First-principles data

crystal  symmetry  theory  result
LiNi3Al4  P4/mmm  r²SCAN  phonon-limited resistivity at 300 K 10.2 μΩ cm
pre-perovskite lead titanate  I4/m  HSE06  computed band gap 3.61 eV